Simulation summary

amorphous InGaZnO4 (cooled at 3 K/ps), O atom (bonded to 2 In, 1 Ga and 1 Zn; 3.21 Å from the defect) at an O vacancy (charge +2; the missing O was bonded to 2 In, 1 Ga and 1 Zn; nearest metals Zn at 2.0 Å, In at 2.4 Å, Ga at 2.6 Å, In at 2.8 Å and Zn at 3.2 Å) by DFT (r2SCAN) (remark: not checked against measurements; a learned potential made the glass; without the cell's charged background, about 0.2 eV higher per unit of positive charge; with the core hole its sign may differ) → initial-state O 1s binding-energy shift (relative to its element's mean in the defect-free film) -0.44 eV, initial-state O 1s binding-energy shift (relative to the same atom without the defect) 0.13 eV